Fe<sub>5</sub>YB<sub>2</sub> in Immm, orthorhombic by DFT (r2SCAN) → crystal elongation from the Wulff construction 1, particle flatness (Wulff model) 1.02, relative area of the most exposed facet family in the Wulff construction 30 %, mean surface energy of the equilibrium morphology 2.34 J m-2, ΔE<sub>f</sub> (5 nm particle) -0.001 eV atom⁻¹, degree of sphericity of the equilibrium crystal habit 0.96
IrSnO<sub>4</sub> in Cmmm, orthorhombic by DFT (r2SCAN) → crystal elongation from the Wulff construction 1.03, particle flatness (Wulff model) 1.42, relative area of the most exposed facet family in the Wulff construction 30 %, mean surface energy of the equilibrium morphology 1.632 J m-2, ΔE<sub>f</sub> (5 nm particle) -1.163 eV atom⁻¹, degree of sphericity of the equilibrium crystal habit 0.92
Ta<sub>2</sub>ZrB<sub>4</sub> in Immm, orthorhombic by DFT (r2SCAN) → crystal elongation from the Wulff construction 1.03, particle flatness (Wulff model) 1.039, relative area of the most exposed facet family in the Wulff construction 34 %, mean surface energy of the equilibrium morphology 3.27 J m-2, ΔE<sub>f</sub> (5 nm particle) -0.655 eV atom⁻¹, degree of sphericity of the equilibrium crystal habit 0.95
Sc2NiGe in P21/m by r2SCAN+rVV10 → crystal elongation from the Wulff construction 1.1, particle flatness (Wulff model) 1.07, relative area of the most exposed facet family in the Wulff construction 29 %, mean surface energy of the equilibrium morphology 1.498 J m-2, ΔE<sub>f</sub> (5 nm particle) -0.527 eV atom⁻¹, degree of sphericity of the equilibrium crystal habit 0.90
LiInSiO4 in Pnma by DFT (r2SCAN) → crystal elongation from the Wulff construction 1.19, particle flatness (Wulff model) 1.14, relative area of the most exposed facet family in the Wulff construction 31 %, mean surface energy of the equilibrium morphology 1.199 J m-2, ΔE<sub>f</sub> (5 nm particle) -2.390 eV atom⁻¹, degree of sphericity of the equilibrium crystal habit 0.92
scandium orthoaluminate perovskite by DFT (r2SCAN) → crystal elongation from the Wulff construction 1.02, particle flatness (Wulff model) 1.1, mean surface energy of the equilibrium morphology 1.744 J m-2, ΔE<sub>f</sub> (5 nm particle) -3.437 eV atom⁻¹
ThY<sub>4</sub>N<sub>4</sub> in R-3m, rhombohedral by DFT (r2SCAN) → crystal elongation from the Wulff construction 1, particle flatness (Wulff model) 1.103, mean surface energy of the equilibrium morphology 1.13 J m-2, ΔE<sub>f</sub> (5 nm particle) -1.482 eV atom⁻¹
Sc<sub>3</sub>Sb<sub>2</sub>Te in Immm, orthorhombic by r2SCAN+rVV10 → crystal elongation from the Wulff construction 1.01, particle flatness (Wulff model) 1, mean surface energy of the equilibrium morphology 0.691 J m-2, ΔE<sub>f</sub> (5 nm particle) -1.066 eV atom⁻¹, degree of sphericity of the equilibrium crystal habit 0.82
zirconium disilicide (ZrSi<sub>2</sub>) in Cmcm, orthorhombic by DFT (r2SCAN) → crystal elongation from the Wulff construction 1.1, particle flatness (Wulff model) 1.12, relative area of the most exposed facet family in the Wulff construction 26 %, mean surface energy of the equilibrium morphology 1.56 J m-2, ΔE<sub>f</sub> (5 nm particle) -0.451 eV atom⁻¹, degree of sphericity of the equilibrium crystal habit 0.95
m-Nb<sub>12</sub>O<sub>29</sub> by DFT (r2SCAN) → crystal elongation from the Wulff construction 1.13, particle flatness (Wulff model) 1.46, relative area of the most exposed facet family in the Wulff construction 41.5 %, mean surface energy of the equilibrium morphology 0.77 J m-2, ΔE<sub>f</sub> (5 nm particle) -2.783 eV atom⁻¹, degree of sphericity of the equilibrium crystal habit 0.82
TiP<sub>4</sub>O<sub>12</sub> in Pbcn, orthorhombic by DFT (r2SCAN) → crystal elongation from the Wulff construction 1.285, particle flatness (Wulff model) 1.22, relative area of the most exposed facet family in the Wulff construction 28 %, mean surface energy of the equilibrium morphology 0.70 J m-2, ΔE<sub>f</sub> (5 nm particle) -2.357 eV atom⁻¹, degree of sphericity of the equilibrium crystal habit 0.90
NiLi<sub>3</sub>Sb<sub>4</sub>O<sub>12</sub> in P1, triclinic by DFT (r2SCAN) (remark: with most of the surface rearranged) → crystal elongation from the Wulff construction 1.21, particle flatness (Wulff model) 1.4, relative area of the most exposed facet family in the Wulff construction 33 %, mean surface energy of the equilibrium morphology 0.667 J m-2, ΔE<sub>f</sub> (5 nm particle) -1.607 eV atom⁻¹, degree of sphericity of the equilibrium crystal habit 0.87